Calculated properties

monoclinic TlSc<sub>3</sub>Te<sub>5</sub> (C2/m)
functional: HSE06
calculated lowest direct bandgap: 1.23 eV
calculated band gap with SOC: 0.78 eV
crystal density: 5.52 g/cm^3
energy above the lowest-energy combination of other phases: 4 meV per atom

trigonal BaW<sub>6</sub>Br<sub>3</sub>Cl<sub>11</sub> (P31c)
functional: HSE06
calculated lowest direct bandgap: 4.27 eV
calculated band gap with SOC: 3.99 eV

triclinic Cs<sub>4</sub>LiSn<sub>8</sub>TeI<sub>3</sub>Cl<sub>16</sub> (P1)
functional: HSEsol
calculated lowest direct bandgap: 2.88 eV
calculated band gap with SOC: 2.69 eV
crystal density: 3.72 g/cm^3
energy above the lowest-energy combination of other phases: 42 meV per atom

trigonal Ca<sub>2</sub>LaBiTe<sub>2</sub> (P-3m1)
functional: HSE06
calculated lowest direct bandgap: 1.30 eV

monoclinic Pt<sub>2</sub>GeP<sub>2</sub>S (P2<sub>1</sub>)
functional: HSE06
calculated lowest direct bandgap: 1.83 eV
crystal density: 9.57 g/cm^3
energy above the lowest-energy combination of other phases: 19 meV per atom

tetragonal ordered Zr<sub>0.25</sub>Ti<sub>0.75</sub>O<sub>2</sub> (P-4m2), no spin
functional: r²SCAN
calculated lowest direct bandgap: 2.64 eV

triclinic Cu<sub>3</sub>Cd<sub>6</sub>In<sub>3</sub>Sn<sub>2</sub>S<sub>14</sub> (P1)
functional: HSE06
calculated lowest direct bandgap: 1.71 eV

monoclinic CuTeSeI (P2<sub>1</sub>/c)
functional: HSE06
calculated lowest direct bandgap: 1.86 eV

monoclinic Ge<sub>5</sub>S<sub>6</sub> (C2/m)
functional: HSE06
calculated lowest direct bandgap: 1.47 eV
calculated band gap with SOC: 1.38 eV

rhombohedral AlGeSi<sub>2</sub>Te (R-3m)
functional: HSE06
calculated lowest direct bandgap: 1.70 eV

orthorhombic SnONH (Pnma)
functional: HSE06+D3
calculated lowest direct bandgap: 3.62 eV
crystal density: 6.19 g/cm^3
energy above the lowest-energy combination of other phases: -2 meV per atom

orthorhombic TcIrSi<sub>3</sub> (Pbcn)
functional: HSE06
calculated lowest direct bandgap: 1.44 eV

orthorhombic BeIn<sub>2</sub>SnAs<sub>2</sub>P<sub>2</sub> (Fmm2)
functional: HSE06
calculated lowest direct bandgap: 1.19 eV

trigonal In<sub>2</sub>WO<sub>6</sub> (P321)
functional: HSE06
calculated lowest direct bandgap: 4.22 eV

Li6BeO4 (P42/nmc)
functional: HSE06
calculated lowest direct bandgap: 7.15 eV

orthorhombic La<sub>2</sub>TiO<sub>5</sub>
functional: HSE06+D3
calculated lowest direct bandgap: 5.37 eV
calculated band gap with SOC: 5.22 eV
crystal density: 5.62 g/cm^3
energy above the lowest-energy combination of other phases: 8 meV per atom
lab value: density 5500 kg/m³